Computed values

r²SCAN run on lanthanum scandium oxide (space group #11), neutral La on the Sc site (La_Sc), 30-atom cell, from the pure elements finished: formation energy = 1.3 eV
r²SCAN run on Ba5Mg4In4 (space group P-1) finished: density of states within about 0.4 eV of the Fermi level = 0.770 states/eV per atom
SG4 run on Ag3 Cu2 (space group #166), Mg replacing Ag (Mg_Ag) (next to 12 Ag), 1 in 21 finished: density of states within about 0.4 eV of the Fermi level = 0.295 states/eV per atom
rSCAN run on As2 Ga3 P1(0 1 0) surface (space group #9), 17.8 Å film finished: calculated band gap = 1.2 eV
HSE run on lithium zinc orthogermanate(1 1 0) surface (space group #31), 8.2 Å film finished: mean distance to the nearest neighbour = 1.805 Å, distance between the film's outermost nuclei = 7.274 Å, shortest distance between two atoms = 1.705 Å
GGA-PBEsol run on NbV2C2 (space group R-3m), (11-20) surface, 7.5 Å film finished: surface energy = 3.4 J/m²
OFR2 run on bcc molybdenum finished: density of states within about 0.4 eV of the Fermi level = 0.680 states/eV per atom
PET-MAD-S 1.6 (machine-learned potential) run on Ir4InSe8 (space group F-43m) finished: formation energy = -0.4 eV per atom
r²SCAN run on Ga1 O1 Sc3 (space group #221), F replacing O (F_O), 1 in 7 finished: substitution energy = 2.6 eV
r2SCAN+D3(BJ)-ATM run on β-trilithium tantalate, Sn replacing Ta (Sn_Ta), 1 in 4 finished: substitution energy = 7.5 eV
MS1 run on Bi3 Sb1 Se3 Te3 (space group #8), Sn replacing Bi (Sn_Bi) (site 1 of 3), 1 in 12 (remark: doubtful: it includes the strain energy of another functional's geometry) finished: substitution energy = 0.3 eV
WC run on Au1 Ga2 La3(1 1 0) surface (space group #123), 10.6 Å film (remark: doubtful: it includes the strain energy of another functional's geometry) finished: surface energy = 1.0 J/m²
optB88-vdW run on ordered Hf0.5Zr2.5Ru2(1 1 0) surface (space group #123), 4.6 Å film finished: work function = 4.2 eV
r2SCAN-L run on InGa2S2Se (space group Cm) finished: hole mass (harmonic mean over directions) = 0.729 m_e
PET-OMat-S (machine-learned potential) run on Al1 Co6 Ga5 (space group #65) finished: shear modulus (Hill average) = 63.88 GPa, Young's modulus (Hill average) = 170.6 GPa, Poisson's ratio (Hill average) = 0.335, longitudinal speed of sound in a polycrystal = 5.513 km/s, transverse speed of sound in a polycrystal = 2.745 km/s, elastic Debye temperature = 401.6 K
HSE run on Al2 O1 S5 Si2 (space group #8) finished: calculated band gap = 2.9 eV
MS1 run on Br2 Li5 N1(0 1 0) surface (space group #71), 14.9 Å film finished: ionization potential = 3.1 eV
GGA-PBEsol run on Al3 In4 Sb7 (space group #8), neutral Sb vacancy defect (Vac_Sb) (site 3 of 7), 42-atom cell, from the pure elements (remark: doubtful) finished: formation energy = 3.0 eV
MS-PBEl run on Bi4 Cd1 Cu4 Sn3 (space group #215) finished: formation energy = 0.1 eV per atom
HISS run on SrNi2P2 (space group I4/mmm), (100) surface, 3.9 Å film finished: calculated band gap = 0.7 eV [expt.: bulk SrNi2P2 (phase not stated): band gap 0 eV (a metal, no gap)]
r2SCAN+rVV10 run on Ga2 Ru3 V3 (space group #160) finished: density of states within about 0.2 eV of the Fermi level = 0.553 states/eV per atom
r2SCAN+D3(BJ) run on S8 Sn2 Ta1 Zr1 (space group #10), Sb replacing Sn (Sb_Sn) (site 2 of 2), 1 in 4 finished: density of states within about 0.4 eV of the Fermi level = 0.312 states/eV per atom
MACE-MPA-0 (machine-learned potential) run on Cu1 Ga1 Zr4 (space group #97), neutral Ga on the Zr site (Ga_Zr), 24-atom cell, from the pure elements (remark: doubtful: it relaxed to a cell whose proportions differ from the given one's by over 8%) finished: formation energy = 0.1 eV
r²SCAN run on Cd3 S1 Te2 (space group #1), As replacing Te (As_Te) (site 1 of 4), 1 in 8 finished: mean distance from the doped site to its 4 nearest neighbours = 2.607 Å, change in volume per atom = -2.137 %